TiMn (Pm-3m), double counting: fixed, bands: r2scan, kelvin: 600
functional: r2SCAN+DMFT at 600 K with a fixed double counting, paramagnetic
DMFT bandgap Eg in the PM phase: 0.0 eV
DMFT mass enhancement: 1.42
Sommerfeld constant per formula unit calculated within DMFT: 8.7 mJ/(mol K²)
maximum persistent local magnetic moment along one axis in the paramagnetic state (DMFT): 0.49 μ_B
largest instantaneous local magnetic moment along one axis from DMFT: 1.94 μ_B

(BF3)(PF3) (P212121)
functional: r2SCAN+rVV10
magnetic moment per atom: 0.00 μB per atom